Simulation summary

rock-salt SnSb in Fm-3m by r²SCAN+rVV10 => shear modulus 33 GPa, Young's modulus 83 GPa
VMo in Fd-3m, cubic by r2SCAN => bulk modulus 235 GPa
ordered FeAs0.5P0.5 in P21/m, monoclinic, (10-1) face by PBEsol => surface energy 1.80 J/m²
CaMnZnP2 in P3m1, trigonal, (11-20) face by r2SCAN => surface energy 0.98 J/m²
MoCrSi in Pnma, orthorhombic, u: 6.5, double counting: fixed, bands: r2scan, kelvin: 600 by r²SCAN+DMFT at 600 K with U = 6.5 eV and a fixed double counting, paramagnetic => paramagnet's gap by DMFT 0.0 eV, paramagnet's largest lasting local moment along one axis by DMFT 0.70 μB, largest instantaneous local moment along one axis by DMFT 2.08 μB
Ba3Fe4Zn2As4P2 in I4mm, tetragonal by r2SCAN => magnetic moment 0.00 μB per atom
NbW2Mn4B4 in I4/mmm by r2SCAN => volume 10.5 Å³ per atom
CoMnO2(BO3) in C2, monoclinic by r²SCAN+U => volume 8.4 Å³ per atom
La2Pd3Pb5 in Cmc21, orthorhombic by PBEsol+DMFT at 600 K with a fixed double counting => magnetic ions' share of the states at the poorer edge of the gap by DMFT, taken as 0 if there is no gap or a wide band sets it 0.00 %
Mg2VO3 in Pmma, orthorhombic by r²SCAN+U => magnetic moment 0.00 μB per atom
RbMnTe2 in I-4m2 by r2SCAN => shear modulus 10 GPa, Young's modulus 27 GPa
HfMo2Mn in P1, triclinic by r2SCAN => magnetic moment 0.09 μB per atom